DFT results

- Re2SeS3 (space group Imm2), (110) surface: r2SCAN+rVV10 ionization energy 5.1 eV